DFT results

Zn/Cu(111) surface alloy with 0.25 ML Zn in the top layer; RPBE (remark: the added element's arrangement is assumed); electron work function: 4.43 eV